formula & symmetry & case & functional & remark & E_surf [J/m^2] \\
\hline
AlPO4 & P21 & (100) surface & r²SCAN+rVV10 & - & 1.4 \\
MgB2C & Amm2 & (1 0 0) slab & r²SCAN & - & 1.5 \\
Sr2LaTa3O11 & Pn-3 & (1 1 1) slab & r²SCAN & - & 1.1 \\
Mo5IrB4 & P4/m & (2 1 1) slab & r²SCAN & - & 2.6 \\
Mg2AlTaN4 & Pc & (230) surface & r²SCAN & may be polar & 1.7 \\
WTc & P42/mmc & (100) surface & r²SCAN & - & 3.0 \\
Sb2SiO5 & C2/c & (3 0 -2) slab & r²SCAN+rVV10 & - & 0.8 \\
Cs4SnO4 & C2/c & (0 2 1) slab & r²SCAN & - & 0.2 \\
C15 LaMg2 & Fd-3m & (210) surface & r²SCAN & - & 0.9 \\
yttrium disulfide (YS2) & P4/nmm & (1 1 1) slab & r²SCAN+rVV10 & - & 0.7 \\
CsNaY3(O2)F9 & P1 & (0 1 0) slab & r²SCAN+rVV10 & - & 0.6 \\
Y2S3 & C2/m & (20-3) surface & r²SCAN & - & 0.5 \\